r2SCAN predicts that an additional lanthanum atom in the amorphous HfO2 matrix (charge +3, mean over cells' lowest sites) (remark: this method missed its lab check; a learned potential made the glass) has a shortest La–X distance (X = any atom) of 2.30 Å.